Within DFT (r2SCAN), neutral Co_i in SrCo2Ga3 (Cmcm) (24-atom cell, from the pure elements) is found to have a formation energy of 2.19 eV.

Within hybrid DFT (HSE06), the (11-20) CsNiBr3 surface (P63/mmc) (7.4 Å film) is found to have a surface energy of 0.13 J/m2.

Zr2CS MAX phase was studied in DFT (r2SCAN), where its lattice constant a equals 3.428 Å and its lattice constant c equals 12.20 Å. In experiments on it, a = 3.4, c = 12.11 Å (hexagonal).

Within DFT (PBEsol), the (100) surface of Fe2Ir (C2/m) (12.5 Å film) is found to have a net magnetic moment of 1.58 μB/atom.

Within DFT (PBEsol), Fr4TlBr5 (I4) (remark: doubtful) is found to have a hole mass (harmonic mean over directions) of 2.788 m_e.

Within SevenNet-l3i5 (machine-learned potential), the (110) CoPt surface (I41/amd) (9.2 Å film) is found to have a surface energy of 2.45 J/m2.

Zn2Ga3AlIn2 (C2/m) was studied in MACE-MPA-0 (machine-learned potential) (remark: doubtful: the cell and its end members may not have kept one structure), where its energy of mixing from Zn2Ga3Al3 and Zn2Ga3In3 in the Immm structure equals 35.59 meV/atom.

Within hybrid DFT (HSE06), N_O (site 1 of 3) in CsNbP2O8 (C2/m) (1 in 24) is found to have a calculated gap between filled and empty levels of 2.084 eV, a net spin moment of the cell of 1 μB and a largest spin moment on one atom of 0.518 μB.

Within AM05, Cd_Al (site 1 of 2) in RuNiCu2Al4 (Amm2) (1 in 16) is found to have a density of states within about 0.4 eV of the Fermi level of 0.321 states/eV per atom.

Ce_Ti in ordered Zr0.5Ti0.5Se2 (P2/m) (1 in 4) was studied in rVV10 (remark: doubtful: the average over energy may be far from the value at the Fermi level itself, and can even change the other way), where its density of states within about 0.4 eV of the Fermi level equals 0.492 states/eV per atom.

Within PET-OMAD-S (machine-learned potential), Bi substituting for Si (site 1 of 4) in WMoSi4C6 (P3m1) (1 in 16) is found to have a substitution energy of 4.83 eV.

Within DFT (PBEsol), Cu substituting for Au in Au3Ag7Zn (P3) (1 in 9) is found to have a substitution energy of 0.40 eV.